DFT results

According to HSE06 hybrid DFT, CaLa2Li3 (space group P4/mmm) has a volume of 30.9 Å³ per atom.
At the DFT (PBEsol) level, Ba2GeAl (space group R3m) shows a lowest optical phonon at the zone centre (negative if imaginary) of 61.76 cm⁻¹, a resistivity from phonons at 300 K (in the basal plane) of 51.65 μΩ cm, a resistivity from phonons at 300 K (along c) of 125.3 μΩ cm, an electron-phonon coupling constant λ of 0.515 and an electrons' mean free path at 300 K of 4.285 nm.
According to LAK, PdIn2 (space group Fm-3m) has a volume of 23.8 Å³ per atom.
According to MACE-MPA-0 (machine-learned potential), Ba2IrZnO6 (space group Fm-3m) (at 6 GPa) (remark: not the ground state; without LO-TO splitting) has a highest zone-center phonon of 694 cm⁻¹.
At the SevenNet-0 (machine-learned potential) level, AgAl4 (space group I4/m) shows a volume of 16.8 Å³ per atom.
At the PET-MAD-S 1.6 (machine-learned potential) level, V6PtAl (space group Pm-3) shows a shear modulus (Hill average) of 74.65 GPa, a Young's modulus (Hill average) of 196.3 GPa, an elastic constant C11 of 313.4 GPa, an elastic constant C12 of 108.8 GPa, an elastic constant C44 of 60.32 GPa and a Poisson's ratio (Hill average) of 0.315.
According to DFT (PBEsol), Ba2SiAl (space group R3m) (in the Ba2GaAl lattice) has a mean distance to the nearest neighbour of 3.003 Å and a mean distance from the Si site to its 3 nearest neighbours of 2.564 Å.
According to DFT (PBEsol), IrGaS (space group Pmn21) has a bulk modulus of 153 GPa.
At the HSE06 hybrid DFT level, HfZrTi2P2 (space group I4mm) shows a volume of 16.1 Å³ per atom.
According to r2SCAN meta-GGA, Sn2Pb3Si3 (space group Cmm2) ((001) in-plane biaxial strain of +0.5%) has a lattice constant a of 8.820 Å, a lattice constant b of 8.914 Å, a lattice constant c of 6.333 Å, a density of 6.292 g/cm³, a mean distance to the nearest neighbour of 2.601 Å and a shortest distance from Si to its first shell of neighbours of 2.451 Å.
According to HSE06 hybrid DFT, NbCu (space group Pmmn) has a density of states within about 0.2 eV of the Fermi level of 0.425 states/eV per atom and a mean Fermi velocity of 4.718 10⁵ m/s.
At the HSE06+BSE level, H3SI (space group R3m) shows a binding energy of the lowest direct exciton of 0.539 eV, an energy of the lowest bright exciton of 4.346 eV and a refractive index at 589 nm with excitons of 2.353.
At the DFT-LDA level, Mg2Cd3HgTe6 (space group P3m1) shows an electron effective mass of 0.06 electron masses.
At the HSE06+D3 level, InSiS3 (space group P-31m) shows a lowest optical phonon at the zone centre (negative if imaginary) of 55.62 cm⁻¹.
At the DFT (PBEsol) level, AsVO4 (space group I41/amd) shows an electron effective mass of 0.77 electron masses.
According to r2SCAN meta-GGA, BaLiSn (space group P63/mmc) (remark: doubtful: it relaxed to a cell whose proportions differ from the given one's by over 8%) has an elastic constant C33 of 22.08 GPa, an elastic constant C44 of 10.45 GPa, a Poisson's ratio (Hill average) of 0.351, a longitudinal speed of sound in a polycrystal of 2.829 km/s, a transverse speed of sound in a polycrystal of 1.354 km/s and an elastic Debye temperature of 140.6 K.